Computed values

amorphous SiO2 surface with a coverage of 4.1 OH/nm², etch step (*O)3SiF + HCl(g) + NH3(g) → (*O)2SiClF + *OH + NH3(g) (HCl breaking the Si-O back bond, with NH3 as the proton's relay), at the Si that starts bonded to F at 1.58, O at 1.60, O at 1.61 and O at 1.63 Å, whose 1.63 Å bond breaks, 1.45 nm² cell by HSE06-D3(BJ)//r²SCAN+rVV10 with a ωB97M-V cluster correction (remark: r2SCAN+rVV10 missed its lab check on barriers; a higher saddle may lie on the way; a proton is already shared or passed in the adsorbed state; one patch of a glass that a learned potential made; one site of one small amorphous model; the reference surface relaxed to a lower form; the saddle covers only a later part of the step; the surface is metastable, as it has a lower form) => activation energy from the adsorbed state 1.52 eV